First-principles data

Task: estimate the r2SCAN+SOC result for As2B5Bi2Sb (R3m) (+1% biaxial strain in the (0001) plane).
Answer: computed energy gap 0.18 eV

Task: estimate the HSE06 result for B2NRh2Sr (I4/mmm) (at 10 GPa).
Answer: computed energy gap 0.00 eV

Q: What does HSE06 give for LiS2Sm (R-3m)?
A: The computed energy gap is 0.00 eV.

Q: What does HSE06+D3 give for TiClI3 (P63mc) (at 6 GPa)?
A: The computed energy gap is 2.01 eV.

Task: estimate the BLYP result for LaOTi (P4/nmm).
Answer: computed energy gap 0.00 eV

Experimentally, unstrained MnO (manganosite, Fm-3m) has a band gap of 3.6 eV.
Q: What does vdW-DF-cx give for manganese monoxide (Cmc21) (-3% biaxial strain in the (001) plane, other dimensions held) (remark: doubtful: the gap is so narrow that the bands may be crossed or inverted)?
A: The computed energy gap is 0.06 eV.

Task: estimate the HSE06 result for yttrium oxyselenide (P-3m1) (+3.6% biaxial strain in the (0001) plane, other dimensions held).
Answer: computed energy gap 3.29 eV

Q: What does HISS give for SrMgS2O8 (R-3) (+3% biaxial strain in the (0001) plane)?
A: The computed energy gap is 9.13 eV.

Task: estimate the HSE06 result for C4TaWZr2 (P2/m).
Answer: computed energy gap 0.00 eV

Task: estimate the HSE06 result for Ba2Ga3Sn (Pmm2).
Answer: computed energy gap 0.00 eV

Task: estimate the ωB97X result for ordered Sc0.25Al0.75N (Amm2) (at 10 GPa).
Answer: computed energy gap 9.21 eV

Task: estimate the HSE06 result for AgCoSn4 (P4/mmm) (on the lattice of CoCuSn4).
Answer: computed energy gap 0.00 eV

Q: What does vdW-DF-cx give for Al2InN3 (Imm2)?
A: The computed energy gap is 1.72 eV.

In experiments on unstrained WO3 (phase not stated), the band gap is 2.7 eV (indirect, approximate).
Task: estimate the HSE06 result for WO3 (Pbcm) (+1.5% uniaxial strain along [100], other dimensions held).
Answer: computed energy gap 2.67 eV

Task: estimate the HSE06 result for Ga2Mg3Rh (Immm) (+2% uniaxial strain along [100], other dimensions held) (remark: doubtful: it relaxed to a cell whose proportions differ from the given one's by over 8%).
Answer: computed energy gap 0.00 eV

Task: estimate the HSE06 result for NaPSe2 (R-3m) (on the lattice of NaAsSe2).
Answer: computed energy gap 0.75 eV

Q: What does HSE06 give for chalcopyrite BCuSe2 (I-42d)?
A: The computed energy gap is 2.41 eV.

Task: estimate the HSE06 result for SnSi4 (Imma) (on the lattice of GeSi4).
Answer: computed energy gap 0.00 eV

Q: What does PBE0 give for Hg2S5Sn2Zn (I-4m2)?
A: The computed energy gap is 1.28 eV.

Q: What does HSE12s give for Fe6Co3SiGe2 (C2/m)?
A: The computed energy gap is 0.00 eV.

Task: estimate the HISS result for ordered HfSi1.5Ge0.5C2 (R3m) (at 6 GPa).
Answer: computed energy gap 0.00 eV

Q: What does optB86b-vdW give for LiSr2CuO4 (P4/mmm) (remark: doubtful: the gap is so narrow that the bands may be crossed or inverted)?
A: The computed energy gap is 0.14 eV.

Task: estimate the HSE12s result for Ag2Cu (I4/mmm).
Answer: computed energy gap 0.00 eV

Q: What does HSE06+D3(BJ) give for HfPt2Se5Te (P3m1) (-1.6% biaxial strain in the (0001) plane)?
A: The computed energy gap is 0.49 eV.

Task: estimate the r2SCAN+SOC result for AgSe4Sr2Y (P2/m).
Answer: computed energy gap 1.09 eV

Task: estimate the HSE06 result for MgCdZn2S4 (Cm) (+2.4% biaxial strain in the (001) plane).
Answer: computed energy gap 2.96 eV

Task: estimate the HSE06 result for Ag3Bi2K3 (R-3m).
Answer: computed energy gap 1.54 eV

Q: What does HSE06 give for GeHfO4 (C2221)?
A: The computed energy gap is 6.17 eV.

Task: estimate the HSE06 result for molybdenum sesquioxide (R-3c) (+1% uniaxial strain along [11-20]).
Answer: computed energy gap 0.00 eV

Task: estimate the WC result for BrCd2ClF4Rb2 (I4mm) (at 0.5 GPa).
Answer: computed energy gap 2.96 eV

Q: What does HISS give for HfMg2Zn6 (P6/mmm)?
A: The computed energy gap is 0.00 eV.

Task: estimate the LDA result for ZnMnP (P4/nmm) (remark: doubtful: it relaxed to a cell whose proportions differ from the given one's by over 8%).
Answer: computed energy gap 0.00 eV